DFT results

Crystal	Symmetry	System	Method	Remark	E_f [eV/atom]
Y-Ni-Ru-Ga compound Y4Ni2Ru2Ga	Cm, no. 8	-	MACE-MPA-0 (machine-learned potential)	-	-0.47
L12 Pd3V	-	-	r²SCAN+rVV10	-	-0.26
silver bismuth aluminum sulfide (Ag2BiAlS4)	Pmn2_1, no. 31	-	DFT-r2SCAN	-	-0.58
ordered NbMo0.5W1.5CrN2	I4mm, no. 107	-	DFT-r2SCAN	-	-0.60
ordered In0.75Ga0.25Se	Pm-3m, no. 221	-	DFT-HSE06	-	-0.43
Ti3Rh3Pt3Cu2Pd	P-1	-	DFT-PBEsol	-	-0.71
Y2Ni2Cu3	C2/m	-	DFT-PBEsol	-	-0.25
niobium telluride (NbTe5)	Cmcm, no. 63	2D sheet, 1L	SCAN+rVV10	doubtful: it includes the strain energy of another functional's geometry	-0.16
nickel aluminum phosphide (Ni2AlP)	P2_1/c, no. 14	-	DFT (LDA)	doubtful: it includes the strain energy of another functional's geometry	-0.61
Cs3ClBr2	P-3m1, no. 164	-	vdW-DF3-opt2	doubtful: it includes the strain energy of another functional's geometry	-2.07
titanium vanadium aluminum nitride (Ti2V2AlN3)	P6_3/mmc, no. 194	-	r²SCAN+D3(BJ)-ATM	-	-1.45
Nb-V-Co-Rh compound Nb5VCoRh	Pmm2, no. 25	-	DFT-r2SCAN	-	-0.14
As2Sb2TeSe2	Pm, no. 6	-	mBEEF	doubtful: it includes the strain energy of another functional's geometry	-0.01
vanadium gallium silicide (V5Ga2Si)	I4/mcm, no. 140	-	DFT-r2SCAN	-	-0.33
Li2Ga2Se3S	C2	-	DFT-PBEsol	-	-0.92
AlIn2NAs2	I-4m2, no. 119	-	MACE-MPA-0 (machine-learned potential)	-	-0.12
ordered MgAcGeI0.75Br0.25	Pm, no. 6	-	PET-OMat-S (machine-learned potential)	doubtful: it includes the strain energy of another functional's geometry	-1.01
cesium sodium magnesium oxide (CsNaMgO2)	C2/c, no. 15	-	r²SCAN+rVV10	doubtful: it includes the strain energy of another functional's geometry	-2.01
ScAgAl	P-62c	-	rMS-RPBEl	doubtful: it includes the strain energy of another functional's geometry	-0.43
Au-In-Sn-Bi compound Au4In4SnBi3	Pm, no. 6	-	PET-MAD-S 1.6 (machine-learned potential)	-	-0.15
ordered LaZn0.25Cd0.5Hg0.25Si	C2, no. 5	-	TM	doubtful: it includes the strain energy of another functional's geometry	-0.58
Sb2STe2	P2/m, no. 10	-	rev-vdW-DF2	-	-0.17
Mg4BC	P3m1, no. 156	-	rSCAN	doubtful: it includes the strain energy of another functional's geometry	0.07
lithium copper titanium sulfide (Li2Cu2TiS4)	I-42m, no. 121	-	MACE-MPA-0 (machine-learned potential)	-	-1.01
magnesium manganese chloride (MgMn2Cl6)	C2/m, no. 12	-	r²SCAN+rVV10	not the ground state	-1.87
W3GeSi5	I4mm, no. 107	-	r²SCAN+SOC	doubtful: it includes the strain energy of another functional's geometry	-0.20
calcium platinum germanide (CaPtGe)	P-62m, no. 189	-	rev-vdW-DF2	doubtful: it includes the strain energy of another functional's geometry	-0.82
CaAg2TeSe4	Imma	-	DFT-PBEsol	-	-0.48
ordered Hf0.2Ti0.8C	C2/m, no. 12	-	DFT-HSE06	doubtful: it includes the strain energy of another functional's geometry	-0.99
SnZn3Si2O9	C2, no. 5	-	SevenNet-0+D3(BJ) (machine-learned potential)	-	-1.94
CrTa2S5Se	Cm, no. 8	2D sheet, 1L	rVV10	-	-0.87
InSnBr3	R3c	-	DFT-PBEsol	-	-0.81